| Compound | Space group | System | Method | Remark | Result |
|---|---|---|---|---|---|
| C8H4ClN2OTl | P21/c | (001) surface, outermost layer half a plane of H, subsurface Cl, from the bulk band edges | r2SCAN+rVV10 | - | ionization potential 5.80 eV |
| Cr2N | P-31m | (10-10) surface, outermost layer half a plane of Cr2N, subsurface Cr2N and Cr2N | DFT (r2SCAN) | - | outer atoms move out from slab middle (Cr) -0.10 Å; outer atoms move out from slab middle (N) 0.12 Å |
| Cd3HgTe4 | I-42m | H at an interstitial site (H_i) | hybrid DFT (HSE06) | - | transition level above valence band (+1/0) 1.15 eV; transition level below conduction band (+1/0) 0.00 eV |
| Ag2InS4Sb | Pmn21 | (010) surface, outermost layer Ag2S2, subsurface Sb, from the bulk band edges | r2SCAN+rVV10 | - | electron affinity 4.48 eV |
| Zn3TeSe2 | Cc | Se on Zn's site, site 4a at 0.03 0.41 0.02 | hybrid DFT (HSE06) | - | transition level above valence band (+2/+1) 0.11 eV; transition level below conduction band (+2/+1) 2.16 eV; transition level above valence band (+1/0) 0.55 eV; transition level below conduction band (+1/0) 1.72 eV; transition level above valence band (0/-1) 1.61 eV; transition level below conduction band (0/-1) 0.66 eV |
| Mg3O4V | P2/c | - | r2SCAN+U | - | magnetic moment 0.00 μB/atom |
| La6O2Sn3 | I4/mmm | (101) surface, outermost layer La, subsurface O | DFT (r2SCAN) | - | tensile surface stress averaged over directions 1.2 N/m |
| In2P4SnZn | I-42m | indium–tin anti-site defect pair, charge: 0 | DFT (r2SCAN) | - | energy to exchange two nearby atoms 0.17 eV |
| N12P6SZn4 | I-43m | hole self-trapping | DFT (r2SCAN) | - | trapping energy 0.22 eV; level above valence band 0.62 eV; distortion energy 0.40 eV |
| F6NiSrZn | P-31c | (10-11) surface, outermost layer F, subsurface F and Ni, from the bulk band edges | r2SCAN+U | - | ionization potential 7.61 eV |
| CdMg2S4Zn | I-42m | (110) surface, outermost layer CdZnS2, subsurface S, from the bulk band edges | hybrid DFT (HSE06) | - | electron affinity 3.76 eV |
| AgBi2InS5 | Cmc21 | Ni-for-In substitution (NiIn) | r2SCAN with HSE06 band edges | - | unpaired electrons (charge +1) 0.00; unpaired electrons (charge 0) 1; unpaired electrons (charge -1) 2; unpaired electrons (charge -2) 1; unpaired electrons (charge -3) 0.00 |
| N2O6Sr | Pa-3 | Y-for-Sr substitution (YSr) | hybrid DFT (HSE06) | - | transition level above valence band (+1/0) 4.21 eV; transition level below conduction band (+1/0) 1.67 eV; transition level above valence band (0/-1) 5.09 eV; transition level below conduction band (0/-1) 0.79 eV |
| PKU-5 (Al4B6O15) | - | F on O's site, site 9b at 0.17 0.8 0.9, in the growth that favours it most | r2SCAN with HSE06 band edges | - | formation energy with Fermi level at valence band top (charge +1) -2.20 eV; formation energy with Fermi level at valence band top (charge 0) 2.92 eV; formation energy with Fermi level at valence band top (charge -1) 7.58 eV |
| As4Se8Si | F-43m | native Si interstitial (Si_i) | r2SCAN+rVV10 with HSE06 band edges | further charges may be stable | transition level above valence band (+4/+2) 0.42 eV; transition level below conduction band (+4/+2) 0.61 eV; transition level above valence band (+2/+1) 1.01 eV; transition level below conduction band (+2/+1) 0.02 eV; transition level above valence band (+1/0) 1.03 eV; transition level below conduction band (+1/0) 0.00 eV |
| Co3Ni | Pm-3m | (111) surface, outermost layer Co3Ni, subsurface Co3Ni | DFT (r2SCAN) | - | moment within spheres of topmost atoms (Co) 2.03 μB; moment within spheres of topmost atoms (Ni) 0.79 μB |